threefold-coordinated F adjacent to Ti in polar HfO2 at Δμ(O) = −4.5 eV was studied in VASP (PBEsol, Makov-Payne) (remark: Fermi level 2 eV below the conduction edge), where its ΔEf equals -1.45 eV.